Calculated properties

When the N_{O}–Nb_{Zr} center in monoclinic ZrO2 [P21/c] (in its lowest form at each charge) is calculated with DD-r2SCAN (remark: the pair may not be bound; the supercell may bias an open shell's anisotropy; not checked against measurements), the slope of the formation energy with tensile biaxial strain in the (001) plane (charge -2, Fermi level at the valence band top) is -119 meV/% and the slope of the formation energy with tensile strain under uniaxial stress along [100] (charge -2, Fermi level at the valence band top) is -121 meV/%. We ran HSEsol on the La_{Al} defect in corundum (Al2O3) (in its lowest form at each charge) (remark: the supercell may bias an open shell's anisotropy; not checked against measurements) and found that its slope of the formation energy with tensile biaxial strain in the (001) plane (charge +1, Fermi level at the valence band top) is -480 meV/%, its slope of the formation energy with tensile strain under uniaxial stress along [100] (charge +1, Fermi level at the valence band top, minimum over orientations) is -199 meV/% and its slope of the formation energy with tensile strain under uniaxial stress along [100] (charge +1, Fermi level at the valence band top, maximum over orientations) is -148 meV/%.